Task: estimate the MS2 result for PbSiCSn (P3m1) (remark: doubtful: it includes the strain energy of another functional's geometry).
Answer: E_form 0.36 eV atom⁻¹

Task: estimate the PBEsol result for ZnHfO3 (R3c).
Answer: E_form -2.73 eV atom⁻¹

Q: What does SevenNet-0 (machine-learned potential) give for orthorhombic Al3AsPSb (Imm2)?
A: The E_form is -0.41 eV atom⁻¹.

Task: estimate the r²SCAN result for thortveitite (Sc2Si2O7) (C2/m) (remark: doubtful: it includes the strain energy of another functional's geometry).
Answer: E_form -3.47 eV atom⁻¹

Q: What does PBE+U give for Cu4V3SbO8 (C2/m)?
A: The E_form is -1.65 eV atom⁻¹.

Q: What does PBE+D3(BJ) give for WReS3Se (Cm)?
A: The E_form is -0.58 eV atom⁻¹.

Q: What does r²SCAN give for tetragonal ordered Sr0.5Ca0.5RuO3 (I-42m)?
A: The E_form is -2.07 eV atom⁻¹.

Task: estimate the PBE result for Er3NiGaS7 (P63).
Answer: E_form -1.75 eV atom⁻¹

Task: estimate the LAK result for monoclinic Al3CoNi2 (P21/m) (remark: doubtful: it includes the strain energy of another functional's geometry).
Answer: E_form -0.52 eV atom⁻¹

Q: What does MACE-MPA-0 (machine-learned potential) give for trigonal Cl6GaLiPt (P-31c)?
A: The E_form is -0.96 eV atom⁻¹.

Task: estimate the vdW-DF-C09 result for LuAgSb4O12 (P-1) (remark: doubtful: it includes the strain energy of another functional's geometry).
Answer: E_form -1.54 eV atom⁻¹

Task: estimate the PBE+D3(BJ) result for hexagonal ordered W0.25Mo0.75S2 (P63/mmc).
Answer: E_form -0.99 eV atom⁻¹

Q: What does r²SCAN give for PbSrTiZrO6 (F-43m) (remark: doubtful: it includes the strain energy of another functional's geometry)?
A: The E_form is -3.10 eV atom⁻¹.

Q: What does PBEsol give for TaSi3Ge4 (P-4m2)?
A: The E_form is 0.39 eV atom⁻¹.

Task: estimate the PBE result for orthorhombic As6Ba4Fe2Mg3 (Cmcm).
Answer: E_form -0.68 eV atom⁻¹

Task: estimate the PBEsol result for trigonal AuGe2SbTe5 (P3m1) (remark: doubtful: it includes the strain energy of another functional's geometry).
Answer: E_form -0.06 eV atom⁻¹

Q: What does LDA give for trigonal AlCCrTi (P-3m1) (P3m1 ordering, 17% unlike pairs) (remark: doubtful: it includes the strain energy of another functional's geometry)?
A: The E_form is -0.48 eV atom⁻¹.

Task: estimate the LDA result for orthorhombic CoNi2Pt (Pmmm) (remark: doubtful: it includes the strain energy of another functional's geometry).
Answer: E_form -0.01 eV atom⁻¹

Task: estimate the LDA result for monoclinic CoGeNi3Si3 (Pm) (remark: doubtful: it includes the strain energy of another functional's geometry).
Answer: E_form -0.48 eV atom⁻¹

Q: What does PBE+D3(BJ) give for Mo2Se3Te (P-3m1) (P-3m1 order with 24% unlike pairs)?
A: The E_form is -0.57 eV atom⁻¹.

Q: What does MACE-MPA-0 (machine-learned potential) give for monoclinic NbSi8W3 (C2/m)?
A: The E_form is -0.39 eV atom⁻¹.

Q: What does r²SCAN give for monoclinic Al5BP6 (Cm)?
A: The E_form is -0.60 eV atom⁻¹.

Q: What does PBEsol give for cubic CoSiV (F-43m)?
A: The E_form is -0.61 eV atom⁻¹.

Task: estimate the MACE-MPA-0 (machine-learned potential) result for hexagonal HfO9PbSi3 (P-6c2).
Answer: E_form -2.92 eV atom⁻¹